DFT results

crystal & symmetry & system & theory & density of states within about 0.4 eV of the Fermi energy [states/eV per atom] \\
\hline
Ti$_{2}$ZrHfN$_{4}$ & R$\bar{3}$m & niobium incorporated on the hafnium sublattice, 1/4 substitution & GGA-PBEsol & 0.377 \\